crystal	space group	system	functional	ΔE_sub [eV]
Cu4GaP10	R3m	lithium-on-copper substitution (Li_Cu) (6-fold site), 1 of 8 replaced	r2SCAN meta-GGA	-0.59